Simulation summary

[r²SCAN ΔSCF] zinc-blende ZnS, H_i-Al_Zn, charge 0, atom: Zn with 4 S at 2.34 to 2.38 Å, 2.3 Å from the defect (remark: such values missed their lab check, which had only other elements): core-level Zn 2p binding-energy shift (relative to the perfect crystal) = -0.11 eV, initial-state part of the Zn 2p shift (relative to the perfect crystal) = -0.18 eV, final-state (screening) part of the Zn 2p shift (relative to the perfect crystal) = 0.07 eV